Within DFT (PBEsol), HgIn4As4S (R3m, No. 160) is found to have a formation energy of -0.21 eV/atom.

Within r2SCAN+D3(BJ), VBiO5 (C2/c, No. 15) is found to have a formation energy of -1.61 eV/atom.

Within r2SCAN meta-GGA, Ga4Al3N5AsP (Cm) is found to have a formation energy of -0.64 eV/atom.

Within SevenNet-0+D3(BJ) (machine-learned potential), YScCu2O2Se2 (P4mm, No. 99) is found to have a formation energy of -1.96 eV/atom.

CdPd5As (P4/mmm) was studied in PBEsol+SOC (remark: doubtful: it includes the strain energy of another functional's geometry), where its formation energy equals -0.37 eV/atom.

Within r2SCAN meta-GGA, In5P2AsSb2 (R3m, No. 160) is found to have a formation energy of -0.27 eV/atom.

Within r2SCAN meta-GGA, HgZn3Te4 (Pmm2, No. 25) is found to have a formation energy of -0.46 eV/atom.

Within PBEsol+D3, CdMgAsO4F (C2/c, No. 15) (remark: doubtful: it includes the strain energy of another functional's geometry) is found to have a formation energy of -2.03 eV/atom.

Within DFT (PBEsol), B7NP6 (I-4m2, No. 119) is found to have a formation energy of -0.37 eV/atom.

Cs2HfSe3 (Cmcm) was studied in DFT (PBEsol), where its formation energy equals -1.38 eV/atom.

Within SCAN, Ca6TiO8 (Fm-3m, No. 225) (remark: doubtful: it includes the strain energy of another functional's geometry) is found to have a formation energy of -3.36 eV/atom.

Within SevenNet-0 (machine-learned potential), RbLaTl2I6 (R3, No. 146) is found to have a formation energy of -1.35 eV/atom.

Within MS2, BaCo2B2 (I4/mmm, No. 139) (remark: doubtful: it includes the strain energy of another functional's geometry) is found to have a formation energy of -0.13 eV/atom.

As2SO (P-1) was studied in rVV10, where its formation energy equals -0.43 eV/atom.

CaBiS2Br (C2/m, No. 12) was studied in DFT (PBEsol), where its formation energy equals -1.30 eV/atom.

Cd2InSbO6 (R3) was studied in DFT-LDA, where its formation energy equals -1.68 eV/atom.

Within DFT (PBEsol), AlInV2O8 (C2/m, No. 12) is found to have a formation energy of -2.41 eV/atom.

Within PET-OMat-S (machine-learned potential), ZnIn2SnN4 (Pmm2) is found to have a formation energy of 0.06 eV/atom.

Ta2NbWMo2 (Cmmm, No. 65) was studied in DFT (PBEsol), where its formation energy equals -0.14 eV/atom.

Rb3Li2I5 (Immm, No. 71) was studied in SevenNet-l3i5+D3(BJ) (machine-learned potential), where its formation energy equals -1.63 eV/atom.

Ba2SrMg (P4/mmm) was studied in rMS-RPBEl, where its formation energy equals -0.03 eV/atom.

Within r2SCAN meta-GGA, Na2HfBr2I4 (C2/m) is found to have a formation energy of -1.51 eV/atom.

Within DFT-LDA, KLiMg2As2 (P4mm, No. 99) is found to have a formation energy of -0.65 eV/atom.

Within r2SCAN meta-GGA, TaV2C2 (Immm, No. 71) is found to have a formation energy of -0.67 eV/atom.

Within TM, In3As2S (P-3m1, No. 164) is found to have a formation energy of -0.27 eV/atom.

Ru3Ni2Al5 (P4/mmm) was studied in DFT (PBEsol), where its formation energy equals -0.66 eV/atom.

Within rev-vdW-DF2, In2Ga2AsSb3 (Pmm2, No. 25) is found to have a formation energy of -0.11 eV/atom.

RhPt2Ge2 (P-3m1, No. 164) was studied in RPA@r2SCAN, where its formation energy equals -0.25 eV/atom.

BaCaPBr (R-3m, No. 166) was studied in DFT (PBEsol), where its formation energy equals -1.58 eV/atom.

Pd2CuAl3 (P-3m1, No. 164) was studied in rSCAN, where its formation energy equals -0.68 eV/atom.

CaLaPdAg (F-43m) was studied in r2SCAN meta-GGA, where its formation energy equals -0.51 eV/atom.

SnPb3Ge4 (P3m1, No. 156) was studied in PET-MAD-S 1.6 (machine-learned potential), where its formation energy equals 0.20 eV/atom.